Calculations on PbAgY [P-62m] with PBE yield a computed bandgap of 0.00 eV.

With HSE06, we obtain for a nanosheet of BiSbSeTe2 [P2/m] (2 layers) a computed bandgap of 0.82 eV.

With PBE0@PBE, we obtain for SiC7 [Amm2] a computed bandgap of 3.44 eV.

Calculations on SnGeSeTe [Pm] with LDA yield a computed bandgap of 0.23 eV.